Re substituting for Mn in NaMnO4 (P21/c) (1 in 4) was studied in HSE06, where its theoretical widest gap near the Fermi level equals 3.527 eV and its theoretical gap between filled and empty levels equals 3.527 eV.
Within HSE06, substitutional Zn on the Mg site in trirutile-type MgBi₂O₆ (substitution level 1/4) is found to have a theoretical widest gap near the Fermi level of 1.109 eV and a theoretical gap between filled and empty levels of 1.109 eV. Experiment gives undoped MgBi2O6 (P42/mnm) an optical gap of 1.8 eV (diffuse reflectance).
Ga substituting for Zn in CsZn4P2As (P4/mmm) (1 in 16) was studied in HLE17, where its theoretical widest gap near the Fermi level equals 0.273 eV and its theoretical gap between filled and empty levels equals 0.000 eV.
Within HSE06, Sn substituting for Sb (site 3 of 4) in In5Al2Sb7 (Imm2) (1 in 14) is found to have a theoretical widest gap near the Fermi level of 0.345 eV and a theoretical gap between filled and empty levels of 0.000 eV.